Calculated properties

According to HSE06, ordered LiHf$_{0.5}$Zr$_{1.5}$N$_{3}$ (space group Cm) (remark: doubtful: it includes the strain energy of another functional's geometry) has a LiHf$_{2}$N$_{3}$–LiZr$_{2}$N$_{3}$ mixing energy (P$\bar{3}$m1 endmembers as reference) of 0.972 meV/atom. At the LDA level, LiHfZrN$_{3}$ (space group C2/m) (remark: doubtful: it includes the strain energy of another functional's geometry) shows a LiHf$_{2}$N$_{3}$–LiZr$_{2}$N$_{3}$ mixing energy (P$\bar{3}$m1 endmembers as reference) of 1.969 meV/atom.